First-principles data

When trigonal C1 Si3 (space group P3m1) (under biaxial strain of +0.5% in the (0001) plane) is calculated with r2SCAN meta-GGA, the ε⊥ (normal to the (0001) plane) is -0.207 %. When rhombohedral Cd2 Pb2 Sn1 Te5 (space group R3m) (under biaxial strain of -1.5% in the (0001) plane) is calculated with r2SCAN meta-GGA, the ε⊥ (normal to the (0001) plane) is 1.464 %.